Compound	Space group	System	Functional	Theoretical band gap [eV]
SnCu₄Sb	P4/mmm	with the lattice vectors of Ag₄SnSb	r2SCAN+SOC	0.00
PNO	I212121	-1% biaxial strain in the (010) plane	r²SCAN	5.80